DFT results

crystal; space group; system; functional; conduction-band effective mass [m_0]
SnSiO4; Pmma, orthorhombic; under 3 GPa pressure; PBE; 0.52